[DD-r²SCAN] 4H-silicon carbide, Mg(Si)–Sc(Si) complex, in its lowest form at each charge (remark: the spin is unsure; not checked against measurements): min eig(Pij), elastic dipole tensor, q = -1, EF − E_VBM = 0 (positive for expansion) = 19.8 eV, elastic dipole P_mid (intermediate eigenvalue, positive for outward expansion of the crystal), charge -1, EF = VBM = 24.1 eV, largest principal elastic dipole component, q = -1, Fermi level referenced to and set at the VBM (positive sign for lattice dilation) = 29.8 eV
[DFT-HSE06] CuAu-I ordered GaInAs2, C(As)–Te(As) complex, an ordered alloy, in its lowest form at each charge (remark: not checked against measurements): algebraically smallest eigenvalue of Pij, the elastic dipole tensor, in the 0 charge state (positive if the crystal expands) = -7.3 eV, median of the three elastic dipole tensor eigenvalues for the defect with charge 0 (positive when the crystal tends to expand) = -6.7 eV, maximum eigenvalue of the elastic dipole tensor Pij for q = 0 (positive = expansive) = -5.8 eV
[DFT-r2SCAN] disilicon dinitride oxide (Cmc21), B(Si)–Va(N) complex, in its lowest form at each charge (remark: not checked against measurements): algebraically smallest eigenvalue of Pij, the elastic dipole tensor, in the 0 charge state (positive if the crystal expands) = -23.2 eV, median of the three elastic dipole tensor eigenvalues for the defect with charge 0 (positive when the crystal tends to expand) = -8.2 eV, maximum eigenvalue of the elastic dipole tensor Pij for q = 0 (positive = expansive) = 3.2 eV
[DFT-HSE06] cubic calcium fluoride, Y(Ca)–Va(F) complex, in its lowest form at each charge (remark: the supercell may bias an open shell's anisotropy; not checked against measurements): min eig(Pij), elastic dipole tensor, q = -1, EF − E_VBM = 0 (positive for expansion) = 4.7 eV, elastic dipole P_mid (intermediate eigenvalue, positive for outward expansion of the crystal), charge -1, EF = VBM = 5.1 eV, largest principal elastic dipole component, q = -1, Fermi level referenced to and set at the VBM (positive sign for lattice dilation) = 5.2 eV
[DD-r²SCAN] gallium nitride, S(N)–Va(Ga) complex, in its lowest form at each charge (remark: not checked against measurements): algebraically smallest eigenvalue of Pij, the elastic dipole tensor, in the 0 charge state (positive if the crystal expands) = 8.1 eV, median of the three elastic dipole tensor eigenvalues for the defect with charge 0 (positive when the crystal tends to expand) = 13.0 eV, maximum eigenvalue of the elastic dipole tensor Pij for q = 0 (positive = expansive) = 15.1 eV
[DFT-HSE06] monoclinic hafnium oxide, C(O)–Nb(Hf) complex, in its lowest form at each charge (remark: the supercell may bias an open shell's anisotropy; not checked against measurements): min eig(Pij), elastic dipole tensor, q = -2, EF − E_VBM = 0 (positive for expansion) = 2.9 eV, elastic dipole P_mid (intermediate eigenvalue, positive for outward expansion of the crystal), charge -2, EF = VBM = 3.6 eV, largest principal elastic dipole component, q = -2, Fermi level referenced to and set at the VBM (positive sign for lattice dilation) = 12.6 eV
[DFT-HSE06] cubic scandium oxide, Al(Sc)–F(O) complex, in its lowest form at each charge (remark: the supercell may bias an open shell's anisotropy; not checked against measurements): algebraically smallest eigenvalue of Pij, the elastic dipole tensor, in the 0 charge state (positive if the crystal expands) = -8.5 eV, median of the three elastic dipole tensor eigenvalues for the defect with charge 0 (positive when the crystal tends to expand) = -5.3 eV, maximum eigenvalue of the elastic dipole tensor Pij for q = 0 (positive = expansive) = -4.5 eV
[DFT-PBEsol] rhombohedral LaAlO3 (R-3c), interstitial Ag, in the lowest form on its migration path (remark: rough, as the host's stress is far from linear; the supercell may bias an open shell's anisotropy; depends on the cell's size; not checked against measurements): min eig(Pij), elastic dipole tensor, q = +2, EF − E_VBM = 0 (positive for expansion) = 21.4 eV, elastic dipole P_mid (intermediate eigenvalue, positive for outward expansion of the crystal), charge +2, EF = VBM = 26.0 eV, largest principal elastic dipole component, q = +2, Fermi level referenced to and set at the VBM (positive sign for lattice dilation) = 39.2 eV
[DD-r²SCAN] gallium phosphide, Mg(Ga)–Te(P) complex, in its lowest form at each charge (remark: not checked against measurements): algebraically smallest eigenvalue of Pij, the elastic dipole tensor, in the 0 charge state (positive if the crystal expands) = 10.1 eV, median of the three elastic dipole tensor eigenvalues for the defect with charge 0 (positive when the crystal tends to expand) = 13.1 eV, maximum eigenvalue of the elastic dipole tensor Pij for q = 0 (positive = expansive) = 13.1 eV
[DFT-r2SCAN] hafnium silicate (I41/amd), Sb(i) defect, in the lowest form on its migration path (remark: a rival form or path lies close; not checked against measurements): min eig(Pij), elastic dipole tensor, q = +3, EF − E_VBM = 0 (positive for expansion) = 23.4 eV, elastic dipole P_mid (intermediate eigenvalue, positive for outward expansion of the crystal), charge +3, EF = VBM = 35.1 eV, largest principal elastic dipole component, q = +3, Fermi level referenced to and set at the VBM (positive sign for lattice dilation) = 44.6 eV
[DFT-HSE06] germanium, N(Ge)–Sn(Ge) complex, in its lowest form at each charge: min eig(Pij), elastic dipole tensor, q = +1, EF − E_VBM = 0 (positive for expansion) = -7.2 eV, elastic dipole P_mid (intermediate eigenvalue, positive for outward expansion of the crystal), charge +1, EF = VBM = -7.2 eV, largest principal elastic dipole component, q = +1, Fermi level referenced to and set at the VBM (positive sign for lattice dilation) = -6.3 eV
[DFT-HSE06] theta-alumina, Hf(Al)–Mg(Al) complex, in its lowest form at each charge (remark: not checked against measurements): algebraically smallest eigenvalue of Pij, the elastic dipole tensor, in the 0 charge state (positive if the crystal expands) = 17.8 eV, median of the three elastic dipole tensor eigenvalues for the defect with charge 0 (positive when the crystal tends to expand) = 21.1 eV, maximum eigenvalue of the elastic dipole tensor Pij for q = 0 (positive = expansive) = 22.1 eV